According to DFT-r2SCAN, [1-100](11-27) STGB of hcp Ru has a radius of the largest interstitial hole, to the nearest nucleus of 2.09 Å.

According to DFT-r2SCAN, an O atom (bonded to 1 Ga and 3 Zn; 3.97 Å from the defect) at interstitial H (charge +1; as a hydroxyl; nearest metals Zn at 2.4 Å, Zn at 2.5 Å, Zn at 2.5 Å, In at 2.7 Å and Ga at 2.9 Å) in amorphous InGaZnO4 (a-InGaZnO4) (remark: not checked against measurements; a learned potential made the glass; without the cell's charged background, about 0.2 eV higher per unit of positive charge; with the core hole its sign may differ) has an initial-state O 1s binding-energy shift (relative to its element's mean in the defect-free film) of 0.46 eV and an initial-state O 1s binding-energy shift (relative to the same atom without the defect) of 0.12 eV.

At the PBEsol on r2SCAN geometries level, slip by 1/2[1-11] on (110) in FeAl (iron monoaluminide) (space group Pm-3m) (remark: not checked against measurements) shows a unstable stacking fault energy (relaxed only along the normal) of 854 mJ/m² and a fault energy after the whole slip (relaxed only along the normal) of 254 mJ/m².

According to transition-state theory on optB88-vdW//r2SCAN+rVV10, HfCl4 adsorbed on a full inhibitor layer of bis(dimethylamino)dimethylsilane (bound by SiMe2(NMe2)2 → SiC4H12N* + C2H6N*; 1.3 per nm²), less one molecule per cell, on bare TiSi2(001) in the C54 phase (1.57 nm² supercell, gas pressure 10 Pa) (remark: not checked against measurements; its electronic state is in doubt; the slab has a lower form; with estimated vibrations) has a log10 of the equilibrium fractional coverage by the intact molecule, ignoring reactions (250 °C) of 0.0.

According to r2SCAN+rVV10, the reaction O-H* + Ti(OiPr)4 → O-Ti(OiPr)3* + iPrOH (first ligand exchange) on germanium (100)-(2×1) surface passivated with one OH and one H per dimer, OH groups in a line on one side of the dimer row (slab model with a 1.28 nm² lateral cell) (remark: this method missed its lab check on barriers; crowded by its periodic images) has an activation barrier (from the adsorbed state) of 0.31 eV, a transition-state energy (relative to the separated reactants) of -0.99 eV and a reverse barrier (from the adsorbed products) of 0.41 eV.

At the optB88-vdW//r2SCAN+rVV10 level, trichloro(cyclopentadienyl)hafnium adsorbed on a full inhibitor layer of acetic acid (bound by AcOH + NH2* → C2H3O2* + NH3; 4.3 per nm²) on a-Si3N4 surface bearing 4.3 NH2 groups and 4.3 NH groups per nm² (1.16 nm² of surface per supercell) (remark: not checked against measurements; one patch of a glass that a learned potential made; the slab has a lower form) shows a molecular adsorption energy (negative if bound) of -1.05 eV.

At the DFT-HSE06 level, Si_Se in free-standing monolayer InSe (remark: such sites, shapes and spins missed their lab check) shows a net spin moment (charge +2) of 0.0 μB, a distance from the Si atom to its nearest neighbour, In (charge +2) of 2.52 Å, a Bader charge of the Si atom (charge +2) of -0.44 e, a net spin moment (charge +1) of 1 μB, a distance from the Si atom to its nearest neighbour, In (charge +1) of 2.51 Å and a Bader charge of the Si atom (charge +1) of -0.43 e.

According to RPBE, an As dangling bond (backed by one Al, one Ga and one In) near the interface of Al2O3 on As-terminated In0.5Ga0.5As(001) (1.1 Å into the In0.5Ga0.5As from interface 1, the upper As-terminated (001) face of In0.5Ga0.5As against Al2O3, total charge 0, reaction: As• + H2 → As-H + H) (remark: one path at one site in one model; the released atom ends up bonded, not free; not checked against measurements) has an energy of the initial state relative to the neutral dangling bond alone and H2 in the gas of 0.68 eV, an energy of the transition state relative to the neutral dangling bond alone and H2 in the gas of 1.38 eV, an energy of the final state relative to the neutral dangling bond alone and H2 in the gas of 0.51 eV and a reaction energy from separated reactants to separated products of 2.02 eV.